First-principles data

* amorphous InGaZnO<sub>4</sub> quenched at 270 K/ps, O atom (bonded to 1 In, 1 Ga and 2 Zn; 3.78 Å from the defect) at an O vacancy (charge 0; the missing O was bonded to 1 In and 2 Ga; nearest metals Ga at 1.7 Å, In at 2.0 Å, Ga at 2.1 Å, Ga at 3.0 Å and Zn at 3.3 Å): LAK on r2SCAN geometries (remark: such values missed their lab check; a learned potential made the glass) quadrupole coupling C_Q of ¹⁷O 2.96 MHz
* a-In–Ga–Zn–O with cation ratio In:Ga:Zn = 1:3:2, O atom (bonded to 1 Ga and 2 Zn at 1.87 to 2.04 Å), defect-free quenched configuration #7: LAK on r2SCAN geometries (remark: such values missed their lab check; a learned potential made the glass) quadrupole coupling C_Q of ¹⁷O 1.90 MHz